DFT results

monolayer WTeSe stacked on monolayer HfSe2 was studied in HSE06 with r²SCAN's spin-orbit shift, where its theoretical energy gap of HfSe2 equals 1.13 eV and its theoretical energy gap of WTeSe equals 1.49 eV.
Within HSE06 with r²SCAN's spin-orbit shift, SnO on MoSe2 is found to have a theoretical energy gap of MoSe2 of 1.79 eV and a theoretical energy gap of SnO of 3.96 eV.
monolayer PdS2 stacked on monolayer ZrSSe was studied in HSE06 with r²SCAN's spin-orbit shift, where its theoretical energy gap of ZrSSe equals 1.38 eV and its theoretical energy gap of PdS2 equals 2.21 eV.
Within HSE06 with r²SCAN's spin-orbit shift, monolayer SnSe stacked on monolayer SnS2 (remark: unreliable, as it has next to no gap) is found to have a theoretical energy gap of SnS2 of 2.46 eV and a theoretical energy gap of SnSe of 1.51 eV.
monolayer ZrSe2 stacked on monolayer WSeTe was studied in HSE06 with r²SCAN's spin-orbit shift (remark: unreliable, as it has next to no gap), where its theoretical energy gap of WSeTe equals 1.49 eV and its theoretical energy gap of ZrSe2 equals 1.08 eV.
Within HSE06 with r²SCAN's spin-orbit shift, CdPSe3 on WTeSe is found to have a theoretical energy gap of WTeSe of 1.49 eV and a theoretical energy gap of CdPSe3 of 2.37 eV.
monolayer PtTe2 stacked on monolayer HfSe2 was studied in HSE06 with r²SCAN's spin-orbit shift (remark: unreliable, as it has next to no gap), where its theoretical energy gap of HfSe2 equals 1.13 eV and its theoretical energy gap of PtTe2 equals 0.646 eV.
Within HSE06 with r²SCAN's spin-orbit shift, monolayer TiNBr stacked on monolayer WS2 is found to have a theoretical energy gap of WS2 of 2.04 eV and a theoretical energy gap of TiNBr of 1.60 eV.
Within HSE06 with r²SCAN's spin-orbit shift, monolayer LaOI stacked on monolayer PtSe2 is found to have a theoretical energy gap of PtSe2 of 1.74 eV and a theoretical energy gap of LaOI of 4.50 eV.
Within HSE06 with r²SCAN's spin-orbit shift, WTeS on SnSe is found to have a theoretical energy gap of SnSe of 1.51 eV and a theoretical energy gap of WTeS of 1.65 eV.
monolayer ScOBr stacked on monolayer Mo0.25W0.75Se2 was studied in HSE06 with r²SCAN's spin-orbit shift, where its theoretical energy gap of Mo0.25W0.75Se2 equals 1.74 eV and its theoretical energy gap of ScOBr equals 4.83 eV.
monolayer HfSe3 stacked on monolayer In2Se3-tet was studied in HSE06 with r²SCAN's spin-orbit shift, where its theoretical energy gap of In2Se3-tet equals 1.50 eV and its theoretical energy gap of HfSe3 equals 1.05 eV.